First-principles data

| crystal | space group | system | functional | remark | result |
|---|---|---|---|---|---|
| ScNbSe6 | - | two-dimensional (2D) nanosheet | PBE | doubtful | D(E) averaged from about 0.2 eV below to about 0.2 eV above EF 0.307 states/eV per atom |
| ordered Sn0.625Si0.375 | P3m1, trigonal | - | PET-OMAD-S (machine-learned potential) | - | bulk modulus K 50 GPa |